DFT results

## InGa5Sb3Bi2As in Pmm2, #25
BEEF-vdW results
remark: doubtful: it includes the strain energy of another functional's geometry
energy of mixing from InGa5Sb3As3 and InGa5Sb3Bi3 in the Pmm2 structure: 7.315 meV/atom

## HgBiAs in P3m1, #156, neutral mercury vacancy defect, 27-atom cell
DFT-r2SCAN results
mean outward shift of the defect site's first shell of neighbours: 0.029 Å
largest shift of a host atom: 0.096 Å

## MnCo3Se4 in P-43m, #215, neutral selenium on the cobalt site, 32-atom cell, from the pure elements
PET-OMat-S (machine-learned potential) results
formation energy: 1.44 eV

## Sr6LiMgPd6 in C2/m, #12
vdW-DF2 results
density of states within about 0.4 eV of the Fermi level: 0.436 states/eV per atom

## Pt8Te(001) in I4/mmm, #139, 4.0 Å film
mBEEF results
computed band gap: 0.00 eV

## stibnite Sb2S3
HISS results
computed widest gap near the Fermi level: 2.058 eV
computed gap between filled and empty levels: 2.058 eV
expt.: band gap = 1.7 eV (antimonite)

## Zn3Al in I4/mmm, #139, neutral zinc vacancy defect (site 1 of 2), 32-atom cell
HSE12s results
density of states within about 0.4 eV of the Fermi level: 0.273 states/eV per atom

## Nb2Se9 in C2/c, neutral Se vacancy (site 2 of 5), 44-atom cell, Se-rich
r²SCAN+D3(BJ) results
formation energy: 1.02 eV

## Sc4As3Te in P63/mmc, #194, phosphorus on the arsenic site (site 1 of 2), 1 in 18
r²SCAN+rVV10 results
substitution energy: -0.19 eV

## Fe2Al3Si in Fd-3m, #227, thallium on the aluminum site, 1 in 12
r²SCAN+rVV10 results
substitution energy: 2.31 eV

## AuAg3(010) in C2/m, #12, 7.2 Å film
DFT-HSE06 results
work function: 4.27 eV

## Y3AlN(110) in Cmcm, #63, 13.6 Å film
DFT-HSE06 results
computed band gap: 0.00 eV

## In2Al3Ga3P6Sb2 in Cm, #8
DFT-HSE06 results
computed band gap: 0.59 eV

## Nb2W2S7Te in Cm, #8
GFN1-xTB (tight binding) results
density of states within about 0.4 eV of the Fermi level: 0.784 states/eV per atom

## Ca6Pt5Ag, (010) film, about 7 Å thick ({110} on the underlying cubic axes), with Sr for the outermost Ca
DFT-PBEsol results
mean distance to the nearest neighbour: 2.930 Å
height between the outermost atoms: 5.472 Å
distance from a replaced site to the nearest atom of the rest of the film: 3.012 Å

## BiI2Br in P1, #1
HSE06+D3(BJ) results
remark: doubtful
hole mass (harmonic mean over directions): 0.928 m_e